Calculated properties

According to PBEsol, the (0001) surface of β-Si3N4 (space group P63/m) (4.4 Å film) has a calculated band gap of 1.2 eV. Experiment gives bulk Si3N4 (amorphous) a band gap of 5.0 eV (298 K).